DFT results

HSE06 hybrid DFT gives LiNbVO3 (P63mc) a theoretical band gap of 0.80 eV.

r2SCAN meta-GGA predicts that PbRh<sub>3</sub>S<sub>2</sub>Tl (R-3m, #166) has a total magnetic moment per atom of 0.00 Bohr magnetons per atom.